Computed values

Q: What does r2SCAN+rVV10 give for a wurtzite GaN(0001) film sandwiched between two Al(111) electrodes under short-circuit boundary conditions (8 cation planes thick, fcc Al strained to fit the film, single domain, planes counted from the interface that the polarization points away from) (remark: not checked against measurements; an electrode reconstructed; an interface reacted)?
A: The layer-averaged cation Bader charge (cation layer 7) is 1.61 e and the layer-averaged cation Bader charge (cation layer 8) is 1.05 e.

Q: What does r2SCAN+rVV10 give for the reaction O-H* + Hf(NMe2)4 → O-Hf(NMe2)3* + HNMe2 (Hf(NMe2)4 = tetrakis(dimethylamido)hafnium) at a full inhibitor layer of trimethoxy(propyl)silane (bound by Si(nPr)(OMe)3 + H* → SiC5H13O2* + CH4O; 2.5 per nm²) on amorphous HfO2 with 6.7 OH/nm² (supercell area of 1.19 nm²) (remark: an unconfirmed saddle; one patch of a glass that a learned potential made)?
A: The Bader charge of the reacting O atom at the transition state is -1.33 e, the Bader charge of the reacting H atom at the transition state is 0.56 e, the Bader charge of the reacting Hf atom at the transition state is 2.52 e and the Bader charge of the reacting N atom at the transition state is -1.23 e.

Task: estimate the RPBE//r2SCAN+rVV10 result for the etch step (*Si)2(*SiF)GeF → the surface without it + GeF2(g) (GeF2 leaving, with its neighbour's F; Ge in place of the reacting Si atom) on F-terminated Si(100)-(2×1), one F per dimer atom (cell area 1.18 nm²) (remark: r2SCAN+rVV10 missed its lab check on desorption; for the first to leave a perfect terrace).
Answer: energy of reaction with the products at infinite separation 3.54 eV and ΔE_des of the gaseous product 0.01 eV

Task: estimate the rev-vdW-DF2 result for H2S on θ = 0.25 ML O (hcp hollows, 2×2) on Ru(0001) (0.99 intact molecules per nm²) (remark: not checked against measurements).
Answer: energy of adsorption, negative when adsorption is favorable -1.29 eV

Task: estimate the r2SCAN+rVV10 result for wurtzite GaN doped with 16.7% In on the cation sites ((0001) film, equibiaxial strain +2%, one SQS realization (Ga40In8N48), single polarization domain) (remark: this method missed its lab check).
Answer: d33,f along the film normal 3.57 pm/V

Task: estimate the rev-vdW-DF2 result for an ordered monolayer of the carboxylic acid C13H23F3O2 (R-COOH → RCOO* + ½ H2, R = 12,12,12-trifluorododecyl) on adsorbate-free Mo(110) surface (4.77 molecules/nm², 1 per cell) (remark: not checked against measurements; a carboxylate has bent over, and binds through its carbon too).
Answer: reaction energy per molecule relative to the uncoated surface and gas-phase molecules (negative = favorable) -3.26 eV and reaction energy per unit area relative to the uncoated surface and gas-phase molecules (negative = favorable) -15.5 eV/nm²

Q: What does ωB97X-D3(BJ) give for gaseous Hf(OSi(OSiH3)2(cyclo[CHCHCHCHCH]))(CH3O)3?
A: The electric dipole magnitude is 2.38 D.

Q: What does LAK + Boltzmann transport with a constant mean free path give for Zr5Sb3P (space group P6_3/mcm, hexagonal) (cell and coordinates from the r²SCAN meta-GGA) (remark: the same calculation in r2SCAN missed its lab check)?
A: The ordinary low-field Hall coefficient RH for B ∥ a at 295 K (negative for electrons) is -2.60 ×10⁻¹⁰ m³/C, the ordinary Hall coefficient R0 in the low-field limit (T = 295 K, H ∥ c, negative for electrons) is -10.1 ×10⁻¹⁰ m³/C and the ordinary ⟨RH⟩ (295 K, B → 0, orientation average) is -5.08 ×10⁻¹⁰ m³/C.